Simulation summary

bare AlN (10$\bar{1}$0) substrate, Cl atom (in Cl2HSi; bonded to Si) of reacted SiHCl3 (split into Cl2HSi (on Al and N) and Cl (on Al)), 1.08 nm⁻² coverage by r²SCAN on r²SCAN+rVV10 geometries (remark: other products may be lower) => Q$_{Bader}$ of Cl (ground state) -0.75 e, Bader charge of Cl with the core hole (hole charge included) 0.01 e, extra electrons in the adsorbate's Bader volumes with the core hole relative to the ground state (overestimate of charge transfer) 0.18
Co(0001) (clean surface), Cl atom (bonded to Ta, and to 2 Co of the surface; one of 2 alike) of intact adsorbed TaCl5, 1.19 nm⁻² coverage by r²SCAN on r²SCAN+rVV10 geometries => Q$_{Bader}$ of Cl (ground state) -0.58 e, Bader charge of Cl with the core hole (hole charge included) -0.06 e, extra electrons in the adsorbate's Bader volumes with the core hole relative to the ground state (overestimate of charge transfer) 0.66
bare GaN (10$\bar{1}$0) substrate, Cl atom (bonded to Ti, and to Ga of the surface; one of 4 alike) of intact adsorbed TiCl4, 1.01 nm⁻² coverage by r²SCAN on r²SCAN+rVV10 geometries (remark: partly dissociated, with a bond stretched by over 18%) => Q$_{Bader}$ of Cl (ground state) -0.62 e, Bader charge of Cl with the core hole (hole charge included) 0.03 e, extra electrons in the adsorbate's Bader volumes with the core hole relative to the ground state (overestimate of charge transfer) 0.30, difference between the highest and lowest initial-state Cl 2p3/2 shifts of like atoms 0.21 eV
Cu(111) (clean surface), Cl atom (bonded to Al; Cl-Al 2.18 Å) of intact adsorbed Al2Cl6, 1.14 nm⁻² coverage by r²SCAN on r²SCAN+rVV10 geometries (remark: partly dissociated, with a bond stretched by over 18%; at best metastable, as a reacted form is lower) => Q$_{Bader}$ of Cl (ground state) -0.76 e, Bader charge of Cl with the core hole (hole charge included) -0.07 e, extra electrons in the adsorbate's Bader volumes with the core hole relative to the ground state (overestimate of charge transfer) 0.59
fluorinated hexagonal (wurtzite) ZnO(10$\bar{1}$0) with a surface F density of 11.9 nm⁻², Cl atom (bonded to 2 Zn of the surface) of reacted ZrCl4 (split into Cl3F2Zr (with F2 from the slab, on O and Zn) and Cl (on Zn)), 0.75 nm⁻² coverage by r²SCAN on r²SCAN+rVV10 geometries (remark: the surface is metastable, as it has a lower form; other products may be lower) => Q$_{Bader}$ of Cl (ground state) -0.57 e, Bader charge of Cl with the core hole (hole charge included) 0.07 e, extra electrons in the adsorbate's Bader volumes with the core hole relative to the ground state (overestimate of charge transfer) 0.29
monoclinic ZrO2 (P21/c), C on O's site next to Cl on O's site, charge +3, on the O site with 3 Zr at 2.05 to 2.16 Å, atom: Cl with 6 Zr at 2.45 to 3.30 Å and 8 O at 2.74 to 3.09 Å, part of the defect by DFT (r2SCAN) => QTAIM atomic charge of Cl in the ground state -0.72 e
clean β-Si$_3$N$_4$(10$\bar{1}$0) surface, Cl atom (bonded to Si of the surface; one of 2 alike) of reacted ZrCl4 (split into Cl2Zr (on N and Si) and 2 × Cl (on Si)), 0.76 nm⁻² coverage by r²SCAN on r²SCAN+rVV10 geometries (remark: other products may be lower) => Q$_{Bader}$ of Cl (ground state) -0.77 e, Bader charge of Cl with the core hole (hole charge included) 0.02 e, extra electrons in the adsorbate's Bader volumes with the core hole relative to the ground state (overestimate of charge transfer) 0.19
F-terminated amorphous HfO$_2$ (6.7 F nm⁻²), Cl atom (bonded to B) of intact adsorbed BCl3, 0.84 nm⁻² coverage by r²SCAN on r²SCAN+rVV10 geometries (remark: one small patch, and a learned potential made the glass; the surface is metastable, as it has a lower form) => Q$_{Bader}$ of Cl (ground state) -0.70 e, Bader charge of Cl with the core hole (hole charge included) 0.04 e, extra electrons in the adsorbate's Bader volumes with the core hole relative to the ground state (overestimate of charge transfer) 0.15